First-principles data

Crystal  Case  Functional  Remark  Result
In-Ga-Zn oxide (amorphous, 5:1:3 metal atomic ratio)  In atom (bonded to 5 O and 1 H; to 6 O without the defect; 1.99 Å from the defect) at an O vacancy holding two H (charge 0; as two H on metals; the missing O was bonded to 2 In, 1 Ga and 1 Zn; nearest metals Zn at 2.1 Å, Ga at 2.1 Å, In at 2.2 Å, In at 2.3 Å and In at 3.4 Å)  LAK on r2SCAN geometries  such values missed their lab check, which had only other elements; a learned potential made the glass; the sign means little, as η is near 1  nuclear quadrupole interaction constant C_Q(¹¹⁵In) 153 MHz
amorphous In2O3  In atom (bonded to 6 O at 2.10 to 2.32 Å), defect-free, quenched sample 5  LAK on r2SCAN geometries  such values missed their lab check, which had only other elements; a learned potential made the glass  nuclear quadrupole interaction constant C_Q(¹¹⁵In) -131 MHz
non-crystalline In-Zn oxide of metal composition In:Zn = 5:1  In atom (bonded to 6 O; 3.95 Å from the defect) at an O vacancy (charge 0; the missing O was bonded to 3 In; nearest metals In at 1.6 Å, In at 1.9 Å, In at 2.1 Å, In at 3.6 Å and In at 3.6 Å)  LAK on r2SCAN geometries  such values missed their lab check, which had only other elements; a learned potential made the glass  nuclear quadrupole interaction constant C_Q(¹¹⁵In) -80 MHz
In-Ga-Zn oxide (amorphous, 10:1:1 metal atomic ratio)  In atom (bonded to 5 O; 3.49 Å from the defect) at interstitial H (charge -1; as H on metal; nearest metals In at 1.7 Å, Zn at 2.2 Å, Ga at 3.0 Å, In at 3.1 Å and In at 3.5 Å)  LAK on r2SCAN geometries  such values missed their lab check, which had only other elements; a learned potential made the glass; usually not the lowest form at this charge; includes a lasting rearrangement of the glass  nuclear quadrupole interaction constant C_Q(¹¹⁵In) -292 MHz
non-crystalline In-Ga oxide of metal composition In:Ga = 2:1  In atom (bonded to 5 O at 2.05 to 2.29 Å), quenched structure 8, no defects  LAK on r2SCAN geometries  such values missed their lab check, which had only other elements; a learned potential made the glass  nuclear quadrupole interaction constant C_Q(¹¹⁵In) -249 MHz
In-Ga-Zn oxide (amorphous, 1:3:2 metal atomic ratio)  In atom (with a share of the trapped electrons; neighbours O at 2.15, 2.26, 2.30, 2.37 and 2.62 Å; nearest metal In at 2.90 Å; 2.84 Å from the defect) at interstitial H (charge -1; as a hydroxyl; nearest metals Zn at 2.6 Å, Zn at 2.7 Å, Ga at 2.7 Å, In at 2.8 Å and Ga at 2.9 Å)  LAK on r2SCAN geometries  such values missed their lab check, which had only other elements; a learned potential made the glass; metals trap two of the electrons, and in HSE06 such forms are almost never as stable as charge +1  nuclear quadrupole interaction constant C_Q(¹¹⁵In) -320 MHz; EFG asymmetry parameter η 0.65
non-crystalline In-Ga oxide of metal composition In:Ga = 3:1  In atom (neighbours O at 2.04, 2.05, 2.14 and 2.31 Å; nearest metal Ga at 3.09 Å; 2.71 Å from the defect) at an O vacancy (charge +2; the missing O was bonded to 2 In and 1 Ga; nearest metals Ga at 2.1 Å, In at 2.5 Å, In at 2.7 Å, In at 3.1 Å and In at 3.2 Å)  HSE06 on r2SCAN geometries  such values missed their lab check, which had only other elements; a learned potential made the glass  nuclear quadrupole interaction constant C_Q(¹¹⁵In) 485 MHz; EFG asymmetry parameter η 0.62
non-crystalline In-Zn oxide of metal composition In:Zn = 2:1  In atom (bonded to 6 O; 2.96 Å from the defect) at interstitial H (charge +1; as a hydroxyl; nearest metals Zn at 2.4 Å, In at 2.6 Å, In at 2.8 Å, In at 2.9 Å and In at 3.0 Å)  HSE06 on r2SCAN geometries  such values missed their lab check, which had only other elements; a learned potential made the glass; the structure isn't a minimum in HSE06  nuclear quadrupole interaction constant C_Q(¹¹⁵In) -227 MHz
non-crystalline In-Zn oxide of metal composition In:Zn = 1:1  In atom (with a share of the trapped electrons; neighbours O at 2.13, 2.17, 2.19 and 2.45 Å; nearest metal Zn at 2.73 Å; 1.84 Å from the defect) at an O vacancy (charge 0; the missing O was bonded to 2 In and 2 Zn; nearest metals Zn at 1.7 Å, In at 1.8 Å, In at 2.1 Å, Zn at 2.3 Å and Zn at 3.0 Å)  r2SCAN  such values missed their lab check, which had only other elements; a learned potential made the glass  nuclear quadrupole interaction constant C_Q(¹¹⁵In) -267 MHz; EFG asymmetry parameter η 0.33
non-crystalline In-Ga oxide of metal composition In:Ga = 1:2  In atom (bonded to 5 O; to 6 O without the defect; 3.38 Å from the defect) at interstitial H (charge -1; as a hydroxyl; nearest metals Ga at 2.5 Å, In at 2.7 Å, Ga at 3.1 Å, In at 3.2 Å and Ga at 3.2 Å)  LAK on r2SCAN geometries  such values missed their lab check, which had only other elements; a learned potential made the glass; the structure isn't a minimum in HSE06; metals trap two of the electrons, and in HSE06 such forms are almost never as stable as charge +1; includes a lasting rearrangement of the glass  nuclear quadrupole interaction constant C_Q(¹¹⁵In) 369 MHz
In-Ga-Zn oxide (amorphous, 1:2:1 metal atomic ratio)  In atom (neighbours O at 2.13, 2.15, 2.22, 2.36 and 2.64 Å; H at 1.70 Å; nearest metal Zn at 2.87 Å; 1.7 Å from the defect) at interstitial H (charge -1; as H on metal; nearest metals In at 1.7 Å, Ga at 2.5 Å, Ga at 3.1 Å, Ga at 3.1 Å and In at 3.2 Å)  r2SCAN  such values missed their lab check, which had only other elements; a learned potential made the glass; usually not the lowest form at this charge  nuclear quadrupole interaction constant C_Q(¹¹⁵In) -480 MHz; EFG asymmetry parameter η 0.56
non-crystalline In-Zn oxide of metal composition In:Zn = 1:3  In atom (bonded to 5 O; 3.71 Å from the defect) at an O vacancy (charge +2; the missing O was bonded to 1 In and 3 Zn; nearest metals Zn at 2.2 Å, Zn at 2.2 Å, In at 2.6 Å, Zn at 2.6 Å and Zn at 3.5 Å)  LAK on r2SCAN geometries  such values missed their lab check, which had only other elements; a learned potential made the glass  nuclear quadrupole interaction constant C_Q(¹¹⁵In) 162 MHz
amorphous In-Ga-Zn oxide (In:Ga:Zn = 5:1:6)  In atom (bonded to 5 O; 3.82 Å from the defect) at an O vacancy with one H 3.7 Å away (charge -1; as H on metal; the missing O was bonded to 2 In and 2 Zn; the metals nearest to the vacant site are Zn at 1.8 Å, In at 2.0 Å, Zn at 2.3 Å, In at 2.7 Å and In at 3.4 Å)  r2SCAN  such values missed their lab check, which had only other elements; a learned potential made the glass; it may ionize in a larger cell; metals trap two of the electrons, and in HSE06 such forms are almost never as stable as charge +1  nuclear quadrupole interaction constant C_Q(¹¹⁵In) 208 MHz; EFG asymmetry parameter η 0.46
non-crystalline In-Zn oxide of metal composition In:Zn = 1:2  In atom (bonded to 6 O; 2.70 Å from the defect) at interstitial H (charge -1; as a hydroxyl; nearest metals Zn at 2.5 Å, Zn at 2.5 Å, In at 2.7 Å, In at 2.9 Å and Zn at 3.0 Å)  r2SCAN  such values missed their lab check, which had only other elements; a learned potential made the glass; it may ionize in a larger cell; metals trap two of the electrons, and in HSE06 such forms are almost never as stable as charge +1; includes a lasting rearrangement of the glass  nuclear quadrupole interaction constant C_Q(¹¹⁵In) 286 MHz; EFG asymmetry parameter η 0.75
In-Ga-Zn oxide (amorphous, 2:1:3 metal atomic ratio)  In atom (bonded to 6 O; 3.84 Å from the defect) at interstitial H (charge +1; as a hydroxyl; nearest metals In at 2.5 Å, Zn at 2.6 Å, In at 2.6 Å, Zn at 2.7 Å and Zn at 2.8 Å)  LAK on r2SCAN geometries  such values missed their lab check, which had only other elements; a learned potential made the glass  nuclear quadrupole interaction constant C_Q(¹¹⁵In) 186 MHz
In-Ga-Zn oxide (amorphous, 3:2:1 metal atomic ratio)  In atom (bonded to 6 O; 3.41 Å from the defect) at interstitial H (charge +1; as a hydroxyl; nearest metals Ga at 2.4 Å, In at 2.6 Å, Ga at 2.7 Å, Ga at 3.1 Å and Ga at 3.2 Å)  r2SCAN  such values missed their lab check, which had only other elements; a learned potential made the glass; includes a lasting rearrangement of the glass  nuclear quadrupole interaction constant C_Q(¹¹⁵In) 242 MHz; EFG asymmetry parameter η 0.17
amorphous In-Ga-Zn oxide (In:Ga:Zn = 1:3:6)  In atom (bonded to 6 O at 2.08 to 2.41 Å), defect-free, quenched sample 6  LAK on r2SCAN geometries  such values missed their lab check, which had only other elements; a learned potential made the glass  nuclear quadrupole interaction constant C_Q(¹¹⁵In) -124 MHz
amorphous In-Ga-Zn oxide (In:Ga:Zn = 3:1:1)  In atom (bonded to 5 O at 2.08 to 2.30 Å), defect-free, quenched sample 5  r2SCAN with semicore states  such values missed their lab check, which had only other elements; a learned potential made the glass  nuclear quadrupole interaction constant C_Q(¹¹⁵In) -153 MHz
In-Ga-Zn oxide (amorphous, 2:3:1 metal atomic ratio)  In atom (bonded to 6 O; 3.87 Å from the defect) at an O vacancy with one H 2.9 Å away (charge -1; as H on metal; the missing O was bonded to 1 In and 2 Ga; the metals nearest to the vacant site are Ga at 1.4 Å, Ga at 1.6 Å, In at 2.2 Å, Ga at 2.8 Å and Ga at 3.5 Å)  LAK on r2SCAN geometries  such values missed their lab check, which had only other elements; a learned potential made the glass; metals trap two of the electrons, and in HSE06 such forms are almost never as stable as charge +1  nuclear quadrupole interaction constant C_Q(¹¹⁵In) 297 MHz
In-Ga-Zn oxide (amorphous, 4:1:1 metal atomic ratio)  In atom (neighbours O at 2.05, 2.15, 2.33, 2.40 and 2.52 Å; H at 1.77 Å; nearest metal Zn at 3.18 Å; 1.77 Å from the defect) at an O vacancy holding one H (charge -1; as H on metal; the missing O was bonded to 2 In, 1 Ga and 1 Zn; nearest metals Zn at 2.0 Å, In at 2.2 Å, In at 2.3 Å, Ga at 2.5 Å and Ga at 3.3 Å)  LAK on r2SCAN geometries  such values missed their lab check, which had only other elements; a learned potential made the glass; it may ionize in a larger cell; metals trap two of the electrons, and in HSE06 such forms are almost never as stable as charge +1  nuclear quadrupole interaction constant C_Q(¹¹⁵In) -453 MHz; EFG asymmetry parameter η 0.35
amorphous In-Ga-Zn oxide (In:Ga:Zn = 2:1:2)  In atom (bonded to 5 O; 3.30 Å from the defect) at an O vacancy (charge +2; the missing O was bonded to 2 In, 1 Ga and 1 Zn; nearest metals Ga at 2.1 Å, Zn at 2.4 Å, In at 2.4 Å, In at 2.7 Å and Ga at 3.0 Å)  r2SCAN  such values missed their lab check, which had only other elements; a learned potential made the glass; includes a lasting rearrangement of the glass  nuclear quadrupole interaction constant C_Q(¹¹⁵In) 162 MHz; EFG asymmetry parameter η 0.58
amorphous In-Ga-Zn oxide (In:Ga:Zn = 1:4:1)  In atom (with a share of the trapped electrons; neighbours O at 2.25, 2.26, 2.28 and 2.28 Å; nearest metal Ga at 2.93 Å; 4.62 Å from the defect) at interstitial H (charge -1; as a hydroxyl; nearest metals Ga at 2.4 Å, In at 2.7 Å, Ga at 3.0 Å, Ga at 3.3 Å and Ga at 3.4 Å)  r2SCAN  such values missed their lab check, which had only other elements; a learned potential made the glass; metals trap two of the electrons, and in HSE06 such forms are almost never as stable as charge +1; includes a lasting rearrangement of the glass; the sign means little, as η is near 1  nuclear quadrupole interaction constant C_Q(¹¹⁵In) 174 MHz; EFG asymmetry parameter η 0.98
a-InGaZnO₄ obtained at a quenching rate of 270 K ps⁻¹  In atom (bonded to 5 O; to 6 O without the defect; 2.29 Å from the defect) at an O vacancy with one H 2.3 Å away (charge -1; as H on metal; the missing O was bonded to 2 In and 2 Zn; the metals nearest to the vacant site are Zn at 1.6 Å, In at 1.8 Å, Zn at 1.9 Å, In at 2.3 Å and Ga at 3.4 Å)  r2SCAN  such values missed their lab check, which had only other elements; a learned potential made the glass; it may ionize in a larger cell; metals trap two of the electrons, and in HSE06 such forms are almost never as stable as charge +1  nuclear quadrupole interaction constant C_Q(¹¹⁵In) 246 MHz; EFG asymmetry parameter η 0.45
non-crystalline In-Ga oxide of metal composition In:Ga = 1:1  In atom (bonded to 5 O; to 6 O without the defect; 2.69 Å from the defect) at an O vacancy holding one H (charge +1; as H on metal; the missing O was bonded to 3 In and 1 Ga; nearest metals Ga at 1.9 Å, In at 2.3 Å, In at 2.6 Å, In at 2.7 Å and Ga at 3.6 Å)  LAK on r2SCAN geometries  such values missed their lab check, which had only other elements; a learned potential made the glass  nuclear quadrupole interaction constant C_Q(¹¹⁵In) -437 MHz